We ran r2SCAN on MgFeB3O7 [Cmme] and found that its magnetization M is 0.0 μ_B/atom. When Ba2CuCl4I2 [I4/mmm] is calculated with PBEsol, the magnetization M is 0.0 μ_B/atom. When MnZrO3 [R3c] (-2% biaxial strain in the (0001) plane) is calculated with r2SCAN, the magnetization M is 0.0 μ_B/atom. When C36 Laves phase TiCo2 is calculated with PBEsol, the magnetization M is 0.2 μ_B/atom. We ran PBE+U on RbNiMn3O8 [C2/m] and found that its magnetization M is 0.8 μ_B/atom. We ran r2SCAN on MnFeGa [P6_3/mmc] and found that its magnetization M is 1.9 μ_B/atom. We ran PBEsol on HfCoSi [F-43m] (lattice parameters set to VCoSi values) (remark: doubtful) and found that its magnetization M is 0.1 μ_B/atom. When Fe4CoPt3 [I4/mmm] (biaxial ε_∥ = +1.2%, (001) plane) is calculated with PBE, the magnetization M is 1.8 μ_B/atom. When Ca2VSeO6 [I4/m] is calculated with PBE+U, the magnetization M is 0.0 μ_B/atom. When SrEuMg4Sb4 [P2/m] is calculated with PBEsol+U, the magnetization M is 0.7 μ_B/atom. When Sc2Ru3Fe3C2 [P-4m2] is calculated with r2SCAN, the magnetization M is 0.6 μ_B/atom. When NaFeTi3O8 [Cm] is calculated with r2SCAN, the magnetization M is 0.0 μ_B/atom.